Computed values

Rh(CH2CHCH)(CO)2 adsorbed on Si-terminated MnP-type RhSi(011) (axes b < a < c) | rev-vdW-DF2 | minimum adsorbate–surface Rh–Si distance: 2.45 Å | shortest bond from adsorbate Rh to surface Rh: 2.73 Å | minimum adsorbate–surface C–Si distance: 1.90 Å | minimum adsorbate–surface C–Rh distance: 2.10 Å | longest Rh–C bond in the adsorbed species: 2.35 Å | longest intra-adsorbate C-C bond length: 1.52 Å